Crystal & Case & Method & Remark & Reaction energy per molecule (from the uncoated surface and the gas, negative if favourable) [eV] \\
\hline
clean monoclinic ZrO2(-111) & ordered monolayer of the thiol C18H38S (R-SH → RS* + H*, R = octadecyl, H* on a surface anion), 2.25 molecules per nm², 1 per cell & optB88-vdW on rev-vdW-DF2 geometries & not checked against measurements & -3.49 \\